Simulation summary

## non-crystalline Ga2O3, Ga atom (with a share of the trapped electrons; neighbours O at 1.87, 1.90 and 1.94 Å; nearest metal Ga at 2.39 Å; 4.55 Å from the defect) at interstitial H (charge -1; as a hydroxyl; nearest metals Ga at 2.5 Å, Ga at 2.5 Å, Ga at 2.8 Å, Ga at 3.0 Å and Ga at 3.0 Å)
r²SCAN results
remark: a learned potential made the glass; metals trap two of the electrons, and in HSE06 such forms are almost never as stable as charge +1; includes a lasting rearrangement of the glass
gain of s electrons in the atom's sphere (relative to the same atom without the defect): 0.10

## amorphous In-Ga oxide (In:Ga = 2:1), Ga atom (with a share of the trapped electrons; neighbours O at 1.84, 1.90 and 1.96 Å; nearest metal In at 2.68 Å; 4.01 Å from the defect) at interstitial H (charge -1; as a hydroxyl; nearest metals In at 2.5 Å, Ga at 2.5 Å, In at 2.6 Å, In at 2.6 Å and In at 2.9 Å)
r²SCAN results
remark: a learned potential made the glass; it may ionize in a larger cell; metals trap two of the electrons, and in HSE06 such forms are almost never as stable as charge +1; includes a lasting rearrangement of the glass
gain of s electrons in the atom's sphere (relative to the same atom without the defect): 0.12

## amorphous phase of In-Ga-Zn-O with 5:1:3 cation stoichiometry, In atom (with a share of the trapped electrons; neighbours O at 2.10, 2.37 and 2.41 Å; nearest metal In at 3.01 Å; 1.69 Å from the defect) at an O vacancy (charge 0; the missing O was bonded to 3 In and 1 Zn; nearest metals In at 1.7 Å, In at 1.9 Å, Zn at 2.2 Å, In at 2.7 Å and In at 3.5 Å)
r²SCAN results
remark: a learned potential made the glass
gain of s electrons in the atom's sphere (relative to the same atom without the defect): 0.24

## amorphous phase of In-Ga-Zn-O with 1:1:4 cation stoichiometry, In atom (with a share of the trapped electrons; neighbours O at 2.08, 2.12 and 2.15 Å; nearest metal In at 2.77 Å; 4.23 Å from the defect) at interstitial H (charge -1; as a hydroxyl; nearest metals Ga at 2.5 Å, Zn at 2.7 Å, In at 2.8 Å, Ga at 3.4 Å and Zn at 3.6 Å)
r²SCAN results
remark: a learned potential made the glass; metals trap two of the electrons, and in HSE06 such forms are almost never as stable as charge +1; includes a lasting rearrangement of the glass
gain of s electrons in the atom's sphere (relative to the same atom without the defect): 0.13

## amorphous phase of In-Ga-Zn-O with 3:1:1 cation stoichiometry, Ga atom (with a share of the trapped electrons; neighbours O at 1.86, 1.93 and 1.95 Å; nearest metal In at 2.69 Å; 2.95 Å from the defect) at interstitial H (charge -1; as a hydroxyl; nearest metals In at 2.4 Å, In at 2.5 Å, In at 2.9 Å, Ga at 2.9 Å and Ga at 3.3 Å)
r²SCAN results
remark: a learned potential made the glass; metals trap two of the electrons, and in HSE06 such forms are almost never as stable as charge +1
gain of s electrons in the atom's sphere (relative to the same atom without the defect): 0.05

## reduced-density amorphous InGaZnO4 (ρ = 5.53 g cm⁻³), In atom (with a share of the trapped electrons; neighbours O at 2.17, 2.18, 2.18 and 2.24 Å; nearest metal Ga at 2.62 Å; 3.84 Å from the defect) at interstitial H (charge -1; as a hydroxyl; nearest metals Ga at 2.6 Å, Ga at 2.7 Å, Zn at 2.8 Å, In at 2.9 Å and In at 3.0 Å)
r²SCAN results
remark: a learned potential made the glass; metals trap two of the electrons, and in HSE06 such forms are almost never as stable as charge +1; includes a lasting rearrangement of the glass
gain of s electrons in the atom's sphere (relative to the same atom without the defect): 0.10

## amorphous phase of In-Ga-Zn-O with 1:3:6 cation stoichiometry, Ga atom (with a share of the trapped electrons; neighbours O at 1.86, 1.93 and 1.95 Å; nearest metal Ga at 2.50 Å; 1.68 Å from the defect) at an O vacancy (charge 0; the missing O was bonded to 2 Ga and 1 Zn; nearest metals Ga at 1.3 Å, Ga at 1.7 Å, Zn at 2.3 Å, Ga at 3.1 Å and Zn at 3.1 Å)
r²SCAN results
remark: a learned potential made the glass
gain of s electrons in the atom's sphere (relative to the same atom without the defect): 0.09

## amorphous In-Zn-O with In:Zn = 1:3, Zn atom (with a share of the trapped electrons; neighbours O at 2.00, 2.03 and 2.10 Å; nearest metal Zn at 2.52 Å; 2.41 Å from the defect) at interstitial H (charge -1; as a hydroxyl; nearest metals Zn at 2.2 Å, Zn at 2.4 Å, Zn at 2.4 Å, Zn at 2.4 Å and Zn at 2.4 Å)
r²SCAN results
remark: a learned potential made the glass; it may ionize in a larger cell; metals trap two of the electrons, and in HSE06 such forms are almost never as stable as charge +1
gain of s electrons in the atom's sphere (relative to the same atom without the defect): 0.09

## amorphous phase of In-Ga-Zn-O with 1:3:2 cation stoichiometry, Zn atom (with a share of the trapped electrons; neighbours O at 1.98, 2.02 and 2.10 Å; nearest metal Ga at 2.47 Å; 1.61 Å from the defect) at an O vacancy holding one H (charge -1; as H on metal; the missing O was bonded to 1 Ga and 3 Zn; nearest metals Ga at 1.6 Å, Zn at 1.6 Å, Ga at 2.0 Å, Ga at 3.2 Å and Ga at 3.3 Å)
r²SCAN results
remark: a learned potential made the glass; it may ionize in a larger cell; metals trap two of the electrons, and in HSE06 such forms are almost never as stable as charge +1
gain of s electrons in the atom's sphere (relative to the same atom without the defect): 0.08

## amorphous Ga-Zn oxide (Ga:Zn = 1:5), Zn atom (with a share of the trapped electrons; neighbours O at 1.95, 2.09 and 2.10 Å; nearest metal Zn at 2.46 Å; 3.05 Å from the defect) at interstitial H (charge -1; as a hydroxyl; nearest metals Zn at 2.5 Å, Zn at 2.6 Å, Zn at 2.7 Å, Zn at 3.0 Å and Zn at 3.0 Å)
r²SCAN results
remark: a learned potential made the glass; it may ionize in a larger cell; metals trap two of the electrons, and in HSE06 such forms are almost never as stable as charge +1
gain of s electrons in the atom's sphere (relative to the same atom without the defect): 0.11

## amorphous In-Zn-O with In:Zn = 1:2, In atom (with a share of the trapped electrons; neighbours O at 2.16, 2.16 and 2.28 Å; nearest metal Zn at 2.73 Å; 3.01 Å from the defect) at interstitial H (charge -1; as a hydroxyl; nearest metals In at 2.6 Å, Zn at 2.7 Å, In at 2.8 Å, Zn at 2.8 Å and Zn at 2.9 Å)
r²SCAN results
remark: a learned potential made the glass; metals trap two of the electrons, and in HSE06 such forms are almost never as stable as charge +1; includes a lasting rearrangement of the glass
gain of s electrons in the atom's sphere (relative to the same atom without the defect): 0.14

## amorphous phase of In-Ga-Zn-O with 2:1:2 cation stoichiometry, In atom (with a share of the trapped electrons; neighbours O at 2.10, 2.24, 2.32, 2.39 and 2.43 Å; nearest metal In at 2.83 Å; 2.41 Å from the defect) at interstitial H (charge -1; as a hydroxyl; nearest metals Ga at 2.3 Å, In at 2.4 Å, In at 2.6 Å, Zn at 2.7 Å and In at 2.9 Å)
r²SCAN results
remark: a learned potential made the glass; metals trap two of the electrons, and in HSE06 such forms are almost never as stable as charge +1
gain of s electrons in the atom's sphere (relative to the same atom without the defect): 0.10

## amorphous phase of In-Ga-Zn-O with 1:1:2 cation stoichiometry, In atom (with a share of the trapped electrons; neighbours O at 2.13, 2.18, 2.22 and 2.25 Å; nearest metal Ga at 2.86 Å; 1.76 Å from the defect) at an O vacancy (charge 0; the missing O was bonded to 1 In, 1 Ga and 1 Zn; nearest metals Ga at 1.4 Å, In at 1.8 Å, Zn at 2.4 Å, Zn at 3.2 Å and Zn at 3.3 Å)
r²SCAN results
remark: a learned potential made the glass
gain of s electrons in the atom's sphere (relative to the same atom without the defect): 0.07

## amorphous In-Ga-O with In:Ga = 1:2, In atom (with a share of the trapped electrons; neighbours O at 2.13, 2.21, 2.27 and 2.57 Å; nearest metal In at 3.15 Å; 2.41 Å from the defect) at interstitial H (charge -1; as a hydroxyl; nearest metals In at 2.4 Å, In at 2.7 Å, In at 2.7 Å, In at 2.8 Å and In at 3.0 Å)
r²SCAN results
remark: a learned potential made the glass; it may ionize in a larger cell; metals trap two of the electrons, and in HSE06 such forms are almost never as stable as charge +1; includes a lasting rearrangement of the glass
gain of s electrons in the atom's sphere (relative to the same atom without the defect): 0.22

## amorphous In-Ga-Zn oxide (In:Ga:Zn = 2:1:1), In atom (with a share of the trapped electrons; neighbours O at 2.11, 2.17, 2.20 and 2.21 Å; nearest metal In at 2.86 Å; 3.76 Å from the defect) at an O vacancy holding one H (charge -1; as H on metal; the missing O was bonded to 1 In and 2 Ga; nearest metals Ga at 1.9 Å, In at 2.0 Å, Ga at 2.7 Å, Zn at 3.1 Å and Zn at 3.3 Å)
r²SCAN results
remark: a learned potential made the glass; it may ionize in a larger cell; metals trap two of the electrons, and in HSE06 such forms are almost never as stable as charge +1
gain of s electrons in the atom's sphere (relative to the same atom without the defect): 0.06

## amorphous In-Ga-Zn oxide (In:Ga:Zn = 1:2:1), In atom (with a share of the trapped electrons; neighbours O at 2.06, 2.07, 2.26 and 2.32 Å; nearest metal In at 2.92 Å; 5.35 Å from the defect) at interstitial H (charge -1; as a hydroxyl; nearest metals In at 2.5 Å, In at 2.6 Å, In at 2.6 Å, Ga at 2.9 Å and In at 3.0 Å)
r²SCAN results
remark: a learned potential made the glass; it may ionize in a larger cell; metals trap two of the electrons, and in HSE06 such forms are almost never as stable as charge +1; includes a lasting rearrangement of the glass
gain of s electrons in the atom's sphere (relative to the same atom without the defect): 0.11

## amorphous In-Ga-O with In:Ga = 1:1, In atom (with a share of the trapped electrons; neighbours O at 2.09, 2.11, 2.11 and 2.13 Å; nearest metal In at 2.83 Å; 2.08 Å from the defect) at an O vacancy holding one H (charge -1; as H on metal; the missing O was bonded to 2 In and 1 Ga; nearest metals In at 1.8 Å, In at 2.1 Å, Ga at 2.1 Å, In at 3.7 Å and Ga at 3.7 Å)
r²SCAN results
remark: a learned potential made the glass; metals trap two of the electrons, and in HSE06 such forms are almost never as stable as charge +1
gain of s electrons in the atom's sphere (relative to the same atom without the defect): 0.05

## amorphous phase of In-Ga-Zn-O with 4:1:1 cation stoichiometry, Zn atom (with a share of the trapped electrons; neighbours O at 1.94, 1.98 and 2.02 Å; nearest metal In at 2.80 Å; 2.51 Å from the defect) at interstitial H (charge -1; as a hydroxyl; nearest metals In at 2.3 Å, Zn at 2.4 Å, In at 2.5 Å, Zn at 2.5 Å and In at 2.7 Å)
r²SCAN results
remark: a learned potential made the glass; it may ionize in a larger cell; metals trap two of the electrons, and in HSE06 such forms are almost never as stable as charge +1
gain of s electrons in the atom's sphere (relative to the same atom without the defect): 0.07

## amorphous In-Zn-O with In:Zn = 5:1, In atom (with a share of the trapped electrons; neighbours O at 2.10, 2.13, 2.17 and 2.28 Å; nearest metal In at 2.83 Å; 4.34 Å from the defect) at interstitial H (charge -1; as a hydroxyl; nearest metals In at 2.4 Å, In at 2.7 Å, In at 2.7 Å, In at 2.7 Å and In at 2.8 Å)
r²SCAN results
remark: a learned potential made the glass; it may ionize in a larger cell; metals trap two of the electrons, and in HSE06 such forms are almost never as stable as charge +1
gain of s electrons in the atom's sphere (relative to the same atom without the defect): 0.10

## amorphous phase of In-Ga-Zn-O with 2:3:1 cation stoichiometry, In atom (with a share of the trapped electrons; neighbours O at 2.19, 2.21, 2.35 and 2.39 Å; nearest metal Ga at 2.83 Å; 3.14 Å from the defect) at interstitial H (charge -1; as a hydroxyl; nearest metals Ga at 2.5 Å, Ga at 2.6 Å, Ga at 2.6 Å, In at 2.9 Å and In at 2.9 Å)
r²SCAN results
remark: a learned potential made the glass; it may ionize in a larger cell; metals trap two of the electrons, and in HSE06 such forms are almost never as stable as charge +1
gain of s electrons in the atom's sphere (relative to the same atom without the defect): 0.14

## amorphous Ga-Zn-O with Ga:Zn = 2:1, Ga atom (with a share of the trapped electrons; neighbours O at 1.81, 1.93 and 1.99 Å; nearest metal Ga at 2.59 Å; 1.4 Å from the defect) at an O vacancy (charge 0; the missing O was bonded to 2 Ga and 2 Zn; nearest metals Ga at 1.4 Å, Ga at 1.6 Å, Zn at 2.1 Å, Zn at 2.6 Å and Ga at 3.4 Å)
r²SCAN results
remark: a learned potential made the glass
gain of s electrons in the atom's sphere (relative to the same atom without the defect): 0.09

## amorphous phase of In-Ga-Zn-O with 3:1:2 cation stoichiometry, In atom (with a share of the trapped electrons; neighbours O at 2.15, 2.27, 2.29 and 2.35 Å; nearest metal Zn at 2.70 Å; 1.93 Å from the defect) at an O vacancy (charge 0; the missing O was bonded to 3 In and 1 Zn; nearest metals Zn at 1.6 Å, In at 1.9 Å, In at 2.5 Å, In at 2.9 Å and In at 3.1 Å)
r²SCAN results
remark: a learned potential made the glass; it may ionize in a larger cell
gain of s electrons in the atom's sphere (relative to the same atom without the defect): 0.15

## amorphous phase of In-Ga-Zn-O with 4:2:3 cation stoichiometry, Ga atom (with a share of the trapped electrons; neighbours O at 1.89, 1.91 and 1.91 Å; nearest metal Zn at 2.71 Å; 1.69 Å from the defect) at an O vacancy (charge 0; the missing O was bonded to 1 In, 1 Ga and 2 Zn; nearest metals Ga at 1.7 Å, Zn at 1.9 Å, Zn at 2.0 Å, In at 2.9 Å and Ga at 3.2 Å)
r²SCAN results
remark: a learned potential made the glass
gain of s electrons in the atom's sphere (relative to the same atom without the defect): 0.08

## amorphous In-Ga-Zn oxide (In:Ga:Zn = 10:1:1), Ga atom (with a share of the trapped electrons; neighbours O at 1.84, 1.88 and 1.91 Å; nearest metal In at 2.86 Å; 1.61 Å from the defect) at an O vacancy holding one H (charge -1; as H on metal; the missing O was bonded to 3 In; nearest metals Ga at 1.6 Å, In at 2.1 Å, In at 2.1 Å, In at 2.2 Å and In at 3.9 Å)
r²SCAN results
remark: a learned potential made the glass; it may ionize in a larger cell; metals trap two of the electrons, and in HSE06 such forms are almost never as stable as charge +1
gain of s electrons in the atom's sphere (relative to the same atom without the defect): 0.07